Calculated properties

According to DFT (r2SCAN), CdPbF6 (R-3) has a modulus of rigidity (G) of 13.8 GPa, a Young's modulus of 33.1 GPa, a Poisson ratio (ν) of 0.20, a calculated density of 5.76 g/cc, a modulus of hydrostatic compression of 15.1 GPa and a universal anisotropy of 5.4.
According to DFT (r2SCAN), Sc2Ba3O6 (I4/mmm) has a modulus of rigidity (G) of 48.5 GPa, a Young's modulus of 126 GPa, a Poisson ratio (ν) of 0.29, a calculated density of 5.39 g/cc, a modulus of hydrostatic compression of 102 GPa and a universal anisotropy of 0.58.
At the DFT (r2SCAN) level, BaZnC2N4 (Pbca) shows a modulus of rigidity (G) of 20.7 GPa, a Young's modulus of 54.3 GPa, a Poisson ratio (ν) of 0.31, a calculated density of 3.84 g/cc, a modulus of hydrostatic compression of 45.2 GPa and a universal anisotropy of 0.65.
According to DFT (r2SCAN), BiTlP2S6 (P2_1) has a modulus of rigidity (G) of 9.6 GPa, a Young's modulus of 24.5 GPa, a Poisson ratio (ν) of 0.27, a calculated density of 4.44 g/cc, a modulus of hydrostatic compression of 17.3 GPa and a universal anisotropy of 0.92.
According to DFT (r2SCAN), YRu2Si2 (I4/mmm) has a modulus of rigidity (G) of 88.0 GPa, a Young's modulus of 223 GPa, a Poisson ratio (ν) of 0.27, a calculated density of 6.97 g/cc, a modulus of hydrostatic compression of 159 GPa and a universal anisotropy of 0.21.
According to DFT (r2SCAN), MnZrSi (Pnma) has a modulus of rigidity (G) of 99.4 GPa, a Young's modulus of 237 GPa, a Poisson ratio (ν) of 0.19, a calculated density of 5.94 g/cc, a modulus of hydrostatic compression of 127 GPa and a universal anisotropy of 0.23.
According to DFT (r2SCAN), La5RuGe2 (Pbam) has a modulus of rigidity (G) of 24.5 GPa, a Young's modulus of 63.8 GPa, a Poisson ratio (ν) of 0.30, a calculated density of 6.76 g/cc, a modulus of hydrostatic compression of 52.0 GPa and a universal anisotropy of 0.27.
At the DFT (r2SCAN) level, ZnIr2Se4 (Fd-3m) shows a modulus of rigidity (G) of 44.6 GPa, a Young's modulus of 117 GPa, a Poisson ratio (ν) of 0.31, a calculated density of 8.79 g/cc, a modulus of hydrostatic compression of 101 GPa and a universal anisotropy of 0.06.
At the r²SCAN+rVV10 level, Ca6Sn2NS (Fm-3m) shows a modulus of rigidity (G) of 33.8 GPa, a Young's modulus of 83.2 GPa, a Poisson ratio (ν) of 0.23, a calculated density of 3.36 g/cc, a modulus of hydrostatic compression of 51.3 GPa and a universal anisotropy of 0.01.
According to DFT (r2SCAN), W3V4Nb (Pmmm) has a modulus of rigidity (G) of 41.1 GPa, a Young's modulus of 116 GPa, a Poisson ratio (ν) of 0.42, a calculated density of 12 g/cc, a modulus of hydrostatic compression of 234 GPa and a universal anisotropy of 1.6.
According to DFT (r2SCAN), EuHP4O12 (P-1) has a modulus of rigidity (G) of 31.0 GPa, a Young's modulus of 70.9 GPa, a Poisson ratio (ν) of 0.14, a calculated density of 3.36 g/cc, a modulus of hydrostatic compression of 27.6 GPa and a universal anisotropy of 1.6.
At the DFT (r2SCAN) level, AlCu5P (P4/mmm) shows a modulus of rigidity (G) of 55.6 GPa, a Young's modulus of 147 GPa, a Poisson ratio (ν) of 0.32, a calculated density of 7.01 g/cc, a modulus of hydrostatic compression of 139 GPa and a universal anisotropy of 0.86.